With PBEsol ΔSCF on r²SCAN+rVV10 geometries, we obtain for a surface Cu atom (bonded to 9 Cu, and to C of the adsorbate; 0.1 Å above the adsorbate-free surface's top heavy atom; one of 6 alike) beside the adsorbed product of the step AlMe2* → AlMe* + Me* (earlier: AlMe3 monomer dissociates at its bond to Me) on clean Cu(111) (1.14 nm⁻² coverage) (remark: its lab check passed, but had no case like this; the product may have lower forms) a BE(Cu 2p3/2) relative to the Fermi edge with single-line experimental calibration of 932.63 eV and a Cu 2p3/2 relative binding energy (substrate line set to zero) of -0.19 eV. Calculations on SiH3N(CH3)2 on Si-terminated NbSi2(10-12) with 16.9 Nb atoms per nm² preadsorbed (supercell area of 1.53 nm²) with RPBE//rev-vdW-DF2 (remark: the same calculation in rev-vdW-DF2 missed its lab check on clean surfaces; the surface itself rearranges; the layer rearranges into a lower form than its reference; an adsorbed state may be short-lived; it may split as it lands; the layer is metastable) yield an adsorption energy ΔE_ads (exothermic negative) of -2.17 eV.